| Crystal | System | Theory | Remark | Result |
|---|---|---|---|---|
| O vacancy near the SiO2/Si0.75Ge0.25(110) interface, with Si0.75Ge0.25 strained to Si | 0.1 Å into the Si0.75Ge0.25 from interface 1, total charge +1, reaction: Si-H-Si → Si-Si + H on a nearby anion | HISS | one path at one site in one model; the products have a lower arrangement; not checked against measurements | energy of the transition state relative to the final state 1.77 eV; reaction energy, ΔE 0.35 eV |
| a Si dangling bond (backed by three O) near the interface of SiO2 on Si(001) | 3.1 Å into the amorphous SiO2 from interface 1, total charge 0, reaction: Si• + HF → Si-F + H | RPBE | one path at one site in one model; the products have a lower arrangement; not checked against measurements | energy of the transition state relative to the final state 1.37 eV; reaction energy, ΔE -0.58 eV |
| a-SiO2 with 2.1 OSiMe3/nm² and 2.1 OH/nm² | etch step (*O)3Si(OSi(CH3)3) + HCl(g) → (*O)3SiCl + Si(CH3)3(OH)(g) (HCl replacing OSi(CH3)3), Si site with initial Si-O bond lengths of 1.59, 1.61, 1.65 and 1.65 Å, cleavage of the 1.59 Å bond, 1.45 nm² surface cell | rev-vdW-DF2//r2SCAN+rVV10 | r2SCAN+rVV10 missed its lab check on barriers; a higher saddle may lie on the way; one patch of a glass that a learned potential made; one site of one small amorphous model; the saddle covers only a later part of the step; the saddle covers only part of the step | reverse activation energy relative to the adsorbed products 0.75 eV |
| clean GaAs(110) | reaction Ti(NMe2)4 → Ti(NMe2)3* + NMe2* (dissociative adsorption), 1.35 nm² simulation cell | rev-vdW-DF2//r2SCAN+rVV10 | r2SCAN+rVV10 missed its lab check on barriers; a higher saddle may lie on the way; the saddle covers only a later part of the step; the saddle covers only part of the step; the saddle may be that of another motion | ΔE‡_rev 0.34 eV |
| dangling bond of a carbon antisite (top-layer silicon site, bonded to three carbon atoms) near the polar-face 4H-SiC–SiO2 interface of model 4 | 0.9 Å into the 4H-SiC from interface 1, the Si face, (0001), of 4H-SiC against SiO2, total charge 0, reaction: C-Cl + H2O → C-OH + HCl | RPBE | one path at one site in one model; an end point may not be fully relaxed; not checked against measurements | energy of the transition state relative to the final state 2.17 eV |
| gallium dangling bond back-bonded to three nitrogen atoms near the interface of SiO2 on polar Al0.25Ga0.75N faces | 0.6 Å into the Al0.25Ga0.75N from interface 1, the metal face, (0001), of Al0.25Ga0.75N against SiO2, total charge 0, reaction: among the atoms of Ga• + H2O, a step that breaks Ga-O and O-H and forms Al-O, Ga-H, Ga-O and Ga-O | DFT (r2SCAN) | one path at one site in one model; a more direct path may be much lower; may include a change elsewhere in the stack; the products have a lower arrangement; not checked against measurements | energy of the transition state relative to the final state 0.04 eV |
| O monovacancy near the interface of Al2O3-capped, Ga-terminated GaSb(001) | 0.2 Å into the amorphous Al2O3 from interface 1, the upper cation-terminated (001) face of GaSb against Al2O3, total charge +1, reaction: H in the O vacancy → the vacancy + H on a nearby anion | DFT (r2SCAN) | one path at one site in one model; the products have a lower arrangement; not checked against measurements | energy of the transition state relative to the final state 0.61 eV; reaction energy, ΔE 1.24 eV |
| Ge(100)-(2×1), with one Br on each dimer atom | etch step (*Ge)2GeBr2 + H2O(g) → (*Ge)GeBr2(OH) + *GeH (H2O breaking the Ge-Ge back bond; once the site has reacted with 1 Br2), 1.28 nm² cell | HSE06-D3(BJ)//r2SCAN+rVV10 | r2SCAN+rVV10 missed its lab check on barriers; a higher saddle may lie on the way; includes the strain of a crowded layer; one ligand starts as a bridge to another atom; other bonds change too; the saddle covers only a later part of the step; the saddle covers only part of the step | backward activation energy Ea,b 0.79 eV |
| silicon dangling bond back-bonded to three silicon atoms near the interface of HfO2 with Si(001) | 0.7 Å into the Si from interface 2, the lower (001) face of Si against HfO2, total charge 0, reaction: Si-H + H2O → Si-OH + H2 | r2SCAN+rVV10 | one path at one site in one model; an end point may not be fully relaxed; more than one step, with one saddle converged; the path dips below its end; not checked against measurements | energy of the transition state relative to the final state 1.51 eV |
| bare monoclinic HfO2(-111) | reaction Hf(NMe2)4 → Hf(NMe2)3* + NMe2* (dissociative adsorption), 1.31 nm² cell | ωB97M-V//r2SCAN+rVV10 | r2SCAN+rVV10 missed its lab check on barriers; a higher saddle may lie on the way; other bonds change too; the saddle covers only a later part of the step; the saddle covers only part of the step | ΔE‡_rev 0.27 eV |
| Si(111) with one H on each top Si atom | etch step (*Si)GeCl3 + Cl(g) → *Si• + GeCl4(g) (Cl• breaking the last Ge-Si back bond, from the Ge side), in-plane supercell area: 1.15 nm2 | RPBE//r2SCAN+rVV10 | r2SCAN+rVV10 missed its lab check on barriers; its electronic state is in doubt; semilocal DFT tends to lower or remove radicals' barriers | reverse activation energy from the adsorbed products 1.31 eV; Ea,overall (largest rise from any state to a later one, incl. desorption) 0.28 eV |
| GaN (0001) face bearing NH3 on one in four first-layer Ga atoms and NH2 on all the others | etch step *Ga + *NH2 + HBr(g) → *Ga-Br + NH3(g) (HBr turning NH2 into NH3), in-plane supercell area: 1.05 nm2 | RPBE//r2SCAN+rVV10 | not checked against measurements; a higher saddle may lie on the way; the polar slab has an unscreened field; the saddle covers only a later part of the step; the saddle covers only part of the step; the saddle may be that of another motion | reverse activation energy from the adsorbed products 0.88 eV |
| β-Si3N4(0001) with 6.0 OH and 6.0 NH per nm² | etch step (*N)2(*NH)Si(OH) + HF(g) + NH3(g) → (*N)(*NH)SiF(OH) + *NH + NH3(g) (HF breaking the Si-N back bond (to *N), with NH3 as the proton's relay), 1.50 nm² cell | HSE06-D3(BJ)//r2SCAN+rVV10 with a CCSD(T) cluster correction | r2SCAN+rVV10 missed its lab check on barriers; a higher saddle may lie on the way; the saddle covers only a later part of the step; the saddle covers only part of the step; the surface is metastable, as it has a lower form | reverse activation energy relative to the adsorbed products 0.58 eV |
| clean InP(110) | etch step *InCl + HCl(g) → *InCl-Cl + H (on 1 P), where Cl is shared with In (HCl splitting its H-Cl bond; once the site has reacted with 1 HCl), in-plane supercell area: 1.47 nm2 | r2SCAN+rVV10 | not checked against measurements; a higher saddle may lie on the way; the product is barely a minimum; the saddle covers only a later part of the step; the saddle covers only part of the step | activation barrier in the reverse direction 0.01 eV |
| oxygen vacancy near the GeO2/Ge(001) interface | 1.9 Å into the amorphous GeO2 from interface 1, total charge 0, reaction: Ge-Ge + HF → Ge-F + H-Ge | HISS | one path at one site in one model; the products have a lower arrangement; not checked against measurements | energy of the transition state relative to the final state 1.64 eV; reaction energy, ΔE 0.40 eV |
| hydroxylated β-Ga2O3(010), with 5.8 terminal OH and 5.8 bridging OH per nm² | reaction O-GaMe2* + O → O-GaOMe* + Me (ligand's substitution by a radical; following O-H* + GaMe3 → O-GaMe2* + CH4; the grafted Ga is bonded to one O and one OH of the surface), 1.37 nm² cell | rev-vdW-DF2//r2SCAN+rVV10 | not checked against measurements; a lower path may exist; its electronic state is in doubt | reverse activation energy from the adsorbed products 1.71 eV |
| 4H-SiC(0001), with one OH on each top Si atom | reaction O-H* + SiH3(NiPr2) → O-SiH3* + HNiPr2 (first ligand exchange), 0.98 nm² cell | r2SCAN+rVV10 | this method missed its lab check on barriers; a higher saddle may lie on the way; a lower path may exist; on the hexagonally stacked one of this polytype's two terraces; the by-product is still bonded | reverse activation energy from the adsorbed products 0.45 eV |
| (10-10) face of AlN with one F adsorbed on each topmost Al site and one H on each topmost N site | etch step *Al + *NH2 + HBr(g) → *Al-Br + NH3(g) (HBr turning NH2 into NH3; once the site has reacted with 1 HBr), lateral cell size: 0.93 nm² | HSE06-D3(BJ)//r2SCAN+rVV10 | not checked against measurements; a higher saddle may lie on the way; a lower path may exist; includes the relief of any strain from the step before; the reference surface relaxed to a lower form; the saddle covers only a later part of the step; the saddle covers only part of the step | reverse activation energy relative to the adsorbed products 0.07 eV |
| a-Ta2O5 (4.7 OH/nm²) | etch step *Ta + *OH + HI(g) → *Ta-I + H2O(g) (HI turning OH into H2O), r(Ta–O) 1.86, 1.90, 1.93, 1.97, 2.16 and 2.17 Å in the initial state, 1.27 nm² cell | HSE06-D3(BJ)//r2SCAN+rVV10 | not checked against measurements; a higher saddle may lie on the way; one patch of a glass that a learned potential made; the saddle covers only a later part of the step; the saddle covers only part of the step; the surface is metastable, as it has a lower form | reverse activation energy relative to the adsorbed products 0.06 eV |
| Si0.5Ge0.5(100)-(2×1), with one F on each dimer atom | etch step F(g) → F (on its neighbour Si), with the surface's Si-Si parted (the first reaction of F• near the Ge-Si back bond of (*Ge)(*Si)(*SiF)GeF), near the site: one Si atom starts bonded to Si at 2.34, Si at 2.37, Si at 2.37, Ge at 2.40 Å, 1.22 nm² cell | r2SCAN+rVV10 | this method missed its lab check on barriers; a barrierless path may exist; a lower path may exist; another bond may react more easily; one random arrangement of the alloy; semilocal DFT tends to lower or remove radicals' barriers; the etchant has already bound at the start; the saddle covers only part of the step; the saddle may be that of another motion | activation barrier in the reverse direction 0.71 eV |
| clean InAs(110) | etch step *InBr2 + Br2(g) → *InBr2-Br + Br (on 1 As), where Br is shared with In (Br2 splitting its Br-Br bond; once the site has reacted with 2 Br2), in-plane supercell area: 1.57 nm2 | RPBE//r2SCAN+rVV10 | not checked against measurements; a higher saddle may lie on the way; a lower path may exist; the saddle covers only a later part of the step; the saddle covers only part of the step; the saddle may be that of another motion | activation barrier in the reverse direction 1.86 eV |